| Crystal | Space group | System | Method | Remark | Gallium-69 contact hyperfine constant [MHz] | Dipolar hyperfine coupling T(⁶⁹Ga) (A∥ = A_iso + 2T) [MHz] |
|---|---|---|---|---|---|---|
| beta-Ga2O3 | - | V(Ga), charge +2, spin 3/2, on the Ga site with 4 O at a mean 1.84 Å, about C1 symmetry, nucleus: Ga with 6 O at 1.90 to 2.11 Å, 1.98 Å from the atom with the most spin | r2SCAN on HSE06 geometries | a lower, rearranged state exists; the state is in doubt; the ground state is unsure; the isotropic part lacks core polarization; in a test radical the isotropic part was over 25% off the all-electron value | -28.8 | -0.43 |
| α-GaN | - | Mn(Ga), charge -1, spin 5/2, about C3v symmetry, nucleus: Ga with 4 N at 1.95 Å, 5.18 Å from the atom with the most spin | DD-PBE0 on HSE06 geometries | the isotropic part lacks core polarization | 2.11 | 0.25 |
| indium gallium zinc oxide (InGaZnO4) | P2/m | Si(Ga)-V(In) pair, Ga and Zn ordered in rows, charge -1, spin 1/2, on the In site with 6 O at a mean 2.19 Å, about C1 symmetry, nucleus: Ga with 5 O at 1.87 to 2.15 Å, 4.79 Å from the atom with the most spin | DD-PBE0 on HSE06 geometries | the isotropic part lacks core polarization | -3.57 | 0.23 |